{"formula": "Tl2PaI4Br2", "sg": "C2/m", "xc": "r²SCAN+rVV10", "Pa spin moment magnitude (with SOC) [μ_B]": 0.89, "net spin magnetisation including spin-orbit coupling [μB per formula unit]": 0.94}
{"formula": "Co2Pt", "sg": "C2/m", "xc": "r²SCAN", "Co spin moment magnitude (with SOC) [μ_B]": 2.11, "Pt spin moment magnitude (with SOC) [μ_B]": 0.37, "net spin magnetisation including spin-orbit coupling [μB per formula unit]": 4.35}
{"formula": "tetragonal Fe₂Pt₉Au", "sg": "P4/mmm", "xc": "r²SCAN", "Fe spin moment magnitude (with SOC) [μ_B]": 3.55, "net spin magnetisation including spin-orbit coupling [μB per formula unit]": 9.72}
{"formula": "cubic CdNpF₆", "sg": "Fm3̄m", "xc": "r²SCAN+U", "Np spin moment magnitude (with SOC) [μ_B]": 2.46, "net spin magnetisation including spin-orbit coupling [μB per formula unit]": 2.87}